First-principles data

At the rev-vdW-DF2//r²SCAN+rVV10 level, the vacancy left by removing a top Ga atom (originally bonded to 5 F) and 3 F on amorphous GaF3 (a-GaF3) (cell area 1.39 nm²) (remark: not checked against measurements; one site of one small amorphous model) shows a change in energy once the other metal atoms can change sites of -0.03 eV.